{"formula": "isolated Mn adatom at the A-type step (square microfacet) of Ti(0001)", "xc": "DFT (PBEsol)", "remark": "the same calculation in r2SCAN+rVV10 missed its lab check on barriers; the adatom is metastable, as it's lower once it enters or rearranges the surface; it may sink or react before it hops; a lower route may have been missed; the program warned about an electronic state; functionals disagree on its spin", "barrier to adatom hopping along the ascending step edge, on the lower terrace side [eV]": 0.598}
{"formula": "Si vacancy near the interface of nitridated SiO2 with the polar faces of 4H-SiC", "case": "3.8 Å into the 4H-SiC from interface 2, the C face, (000-1), of 4H-SiC against nitrided SiO2, at a site bonded to 4 C", "xc": "HISS", "remark": "one site in one model; shallow levels aren't counted; the defect moves or rebonds away from this site; its rebonding leaves an atom further out short of a bond", "equilibrium charge state for E_F = E_VBM of 4H-SiC [e]": 2, "equilibrium defect charge with E_F aligned to the bottom of the conduction band of 4H-SiC [e]": -3}
{"formula": "interstitial N2 molecule in InGaZnO4 (amorphous, 270 K/ps cooling)", "case": "mean over near-void sites", "xc": "HSE06 (relaxed in HSE06)", "remark": "a learned potential made the glass; not checked against measurements; a lower hop is often missed; one hop doesn't show how mobile it is", "minimum energy barrier for one N2 hop to another site at charge 0 [eV]": 1.93}
{"formula": "Pt(CH2CHCH2)2* → Pt(CH2CHCH2)(CH2CHCH)* + H* step on PtSi(011) with Si termination, axes b < a < c, and 5.7 Cl per nm² preadsorbed", "case": "slab area 1.58 × 10⁻¹⁴ cm² per cell", "xc": "RPBE//rev-vdW-DF2", "remark": "the layer rearranges into a higher form than its reference, and a lower one may exist; the barrier may be too low, as DFT didn't follow the whole path", "transition-state energy relative to the gas-phase reactant [eV]": 3.12, "transition-state destabilization relative to the clean surface, both energies referenced to the gas (positive = less stable) [eV]": 4.58}
{"formula": "formation of W(SiBrCl2)Br4 from WBr5 and SiCl2 via gas-phase insertion", "xc": "ωB97M-V//ωB97X-D3(BJ)", "remark": "this method missed its lab check on transition metals' reaction enthalpies; strong spin-orbit coupling is left out; the bond is only partly broken in the product", "ΔH_rxn at 298 K [kJ/mol]": -157.0, "Gibbs free energy of reaction at 100 °C and 1 bar [kJ/mol]": -86.2, "Gibbs free energy of reaction at 200 °C and 1 bar [kJ/mol]": -66.5, "Gibbs free energy of reaction at 300 °C and 1 bar [kJ/mol]": -46.9, "Gibbs free energy of reaction at 400 °C and 1 bar [kJ/mol]": -27.3}
{"formula": "perovskite BaZrO3 supercell of 8 formula units with 2 Ba replaced by Bi and another 1 Ba removed", "case": "most stable configuration found, fully relaxed, P4mm symmetry, pseudocubic a ≤ b ≤ c", "xc": "r2SCAN+rVV10", "remark": "this method missed its lab check", "frequency of the soft mode polarized along a [cm⁻¹]": 134, "wavenumber of the soft transverse optical phonon polarised along b [cm⁻¹]": 134, "ω_soft (E ∥ c) [cm⁻¹]": 234, "soft-mode fraction of the ionic dielectric constant along a": 0.21, "relative contribution of the soft mode to the lattice dielectric constant along b": 0.21, "Δε_soft/ε_ion along c": 0.30}
{"formula": "α-Al2O3", "case": "H(i)-C(Al) complex, energetically preferred configuration in each charge state", "xc": "r2SCAN meta-GGA", "remark": "depends on the cell's size; not checked against measurements", "(+2/0) CTL above the VBM [eV]": 2.52, "pressure dependence of the (+2/0) level above E_V, d(E_T − E_V)/dP [meV/GPa]": -17, "pressure coefficient of the depth of the (+2/0) charge transition level below the conduction band edge [meV/GPa]": 67}
{"formula": "gaseous YCl2(OEt)", "case": "name: dichloro(ethoxo)yttrium", "xc": "G0W0@ωB97X-D3(BJ)//ωB97X-D3(BJ)", "remark": "not checked against measurements", "binding energy of occupied level 7 counted down from the HOMO, degenerate levels counted once [eV]": 14.6, "binding energy of occupied level 8 counted down from the HOMO, degenerate levels counted once [eV]": 16.0, "binding energy of occupied level 9 counted down from the HOMO, degenerate levels counted once [eV]": 16.5, "binding energy of occupied level 10 counted down from the HOMO, degenerate levels counted once [eV]": 20.5, "binding energy of occupied level 11 counted down from the HOMO, degenerate levels counted once [eV]": 23.6, "binding energy of occupied level 12 counted down from the HOMO, degenerate levels counted once [eV]": 24.1}
{"formula": "interstitial Ti inside the layer in free-standing monolayer TiS3", "xc": "HSE06 hybrid DFT", "remark": "a charge is only barely stable", "highest stable charge state [e]": 2, "minimum stable defect charge q_min [e]": 0.00}
{"formula": "monoclinic ZrO2", "case": "Ti(Zr)-Ge(Zr) complex, net charge -2 e", "xc": "r2SCAN meta-GGA", "Bader charge on a single O atom at 0.6 Å from the defect centre [e]": -1.20, "mean Bader charge per atom for 2 O atoms lying 2.3 Å from the defect center [e]": -1.33, "Bader charge on a single O atom at 2.5 Å from the defect centre [e]": -1.31, "Bader charge on a single O atom at 2.8 Å from the defect centre [e]": -1.25, "Bader charge on a single O atom at 2.9 Å from the defect centre, the lower of 2 distinct values there [e]": -1.34, "partial charge q from Bader analysis of one O atom 2.9 Å away from the defect center, the higher in signed value of 2 types there [e]": -1.26}
{"formula": "bare wurtzite ZnO(10-10)", "case": "ordered monolayer of the carboxylic acid C5H10O2 (R-COOH → RCOO* + H*, R = butyl, H* on a surface anion), 4.47 molecules per nm², 3 per cell", "xc": "BEEF-vdW on rev-vdW-DF2 geometries", "remark": "not checked against measurements", "reaction energy per molecule relative to the uncoated surface and gas-phase molecules (negative = favorable) [eV]": -2.00}
{"formula": "rhombohedral LaAlO3", "case": "Fe(Al), energetically preferred configuration in each charge state", "xc": "HSE06 hybrid DFT", "remark": "rough, as the host's stress is far from linear; the spin is unsure; the supercell may bias an open shell's anisotropy; not checked against measurements", "lowest diagonal component of the elastic dipole tensor in its principal axes, for charge state +1 and a Fermi level at the valence band edge (positive if it swells the crystal) [eV]": -0.8, "P_2 (principal elastic dipole components ordered P_1 ≤ P_2 ≤ P_3, positive = expansive), q = +1, E_F = E_VBM [eV]": -0.2, "most positive principal value of the elastic dipole tensor for charge state +1, Fermi level pinned at the VBM (positive for an expansive defect) [eV]": 0.8}
{"formula": "reaction AlH3(N(CH3)3)* → AlH2(N(CH3)3)* + H* on a ruthenium (0001) surface precovered with 11.8 F nm⁻²", "case": "slab area 1.02 × 10⁻¹⁴ cm² per cell", "xc": "harmonic transition-state theory on rev-vdW-DF2", "remark": "this method missed its lab check on clean surfaces' barriers; the saddle has no imaginary mode on a rigid slab; any barrier to entering the layer is left out; the saddle is mainly another motion than the bond's breaking; may be too fast, as any rise to the separated fragments isn't counted", "log10 of the reactive uptake coefficient at 300 °C, excluding site blocking by the layer": 0.0}
{"formula": "HfSiO4", "sg": "I41/amd", "case": "B on Si's site next to Ti on Hf's site, in its lowest form at each charge", "xc": "DD-r2SCAN", "remark": "the pair may not be bound; its two charges lie on unlike sites or axes; not checked against measurements", "(−1/−2) CTL above the VBM [eV]": 4.87, "pressure dependence of the (-1/-2) level above E_V, d(E_T − E_V)/dP [meV/GPa]": 35, "pressure coefficient of the depth of the (-1/-2) charge transition level below the conduction band edge [meV/GPa]": -11}
{"formula": "amorphous Ga-Zn oxide (Ga:Zn = 5:1)", "case": "O atom (neighbours Ga at 1.85 Å (which has 4 O), Ga at 1.92 Å (4 O), Ga at 1.97 Å (4 O); 1.42 Å from the defect) at an O vacancy (charge +2; the missing O was bonded to 3 Ga; nearest metals Ga at 2.0 Å, Ga at 2.2 Å, Ga at 2.2 Å, Ga at 3.1 Å and Ga at 3.6 Å)", "xc": "r2SCAN meta-GGA", "remark": "such values missed their lab check; a learned potential made the glass", "¹⁷O NMR quadrupolar coupling parameter C_Q [MHz]": 5.25, "asymmetry η_Q of the quadrupole coupling tensor": 0.74}
{"formula": "two-HF pathway for Ga–O cleavage in the Ga(OH)2(H2O)-OGa(OH)2(H2O) model of Ga2O3 in aqueous solution", "case": "extra explicit H2O: 3, etchant: 1 mol/L, preassociated, pathway: metal binds incoming ligand first", "xc": "ωB97M-V/SMD//B3LYP-D4", "remark": "this method missed its lab check; the metal has fewer neighbors than in many solids, so may react far more easily than its film; the metal may hold too few waters; ωB97M-V's barriers on metals are below measured ones; forms with a further bridge, which can be much lower, were left out", "Gibbs free energy of activation ΔG‡ at 25 °C for the greatest climb from the reactants or any previously reached minimum [kJ/mol]": 38.5, "common logarithm of the transition-state theory (TST) rate per bond per second with 1 molar pre-associated etchant at 25 °C": 6.0}